Computed values

formula; system; theory; remark; trap energy ET − EV for the +1/0 transition, with EV of 4H-SiC [eV]
a Si dangling bond (backed by three C) with Sb in place of the Si near the interface of nitrided SiO2 on the polar faces of 4H-SiC; 0.7 Å into the 4H-SiC from interface 1, the Si face, (0001), of 4H-SiC against nitrided SiO2; DFT-r2SCAN; "one site in one model; one charge is only metastable; the same calculation in HSE06 missed its lab check"; -0.30